Calculated properties

Q: What does r²SCAN+rVV10 give for H5IO6 (P21/c)?
A: The effective hole mass m_h parallel to [101] is 9.5 m0, the m*_h,b is 13 m0 and the hole mass m_h at 7 degrees from [10−1] is 23 m0.

Task: estimate the r2SCAN meta-GGA result for La2Pd4GaSb3 (P-4m2).
Answer: DOS at E_F 0.42 per eV per atom

Task: estimate the r2SCAN meta-GGA result for MnRhIr6 (P4/mmm).
Answer: plasma energy ħω_p 5.11 eV, root-mean-square Fermi velocity 3.72 ×10⁵ m/s, ρλ 8.02 ×10⁻¹⁶ Ω m², lowest Drude plasma frequency 3.73 eV, maximum Drude plasma frequency 5.68 eV and electrical resistivity times electron mean free path (ρ·λ) for transport along the best axis 6.68 ×10⁻¹⁶ Ω m²

Task: estimate the r2SCAN meta-GGA result for SrAu2Si2 (P4/nmm).
Answer: spectral reflectance R(λ) at 450 nm 48 %, spectral reflectance R(λ) at 550 nm 50 %, spectral reflectance R(λ) at 633 nm 55 % and spectral reflectance R(λ) at 650 nm 57 %